First-principles data

Crystal	Space group	Functional	Lattice constant a [Å]	Lattice constant b [Å]	Lattice constant c [Å]	Density [g/cm³]	Mean distance to the nearest neighbour [Å]	Β of the conventional cell [°]
NiAuSn6	C2/m	DFT (r2SCAN)	13.27	9.286	9.414	7.779	2.580	134.6